Simulation summary

compound  space group  functional  result
Zn2FeF6  C2/m, no. 12  r²SCAN+U  ΔEf -2.55 eV atom⁻¹
Cu2SiSe2S  Cmc2_1, no. 36  r2SCAN  calculated density 4.90 g/cc; ΔE vs. competing phases 32 meV/atom; cohesive energy (E_coh) 3.81 eV atom⁻¹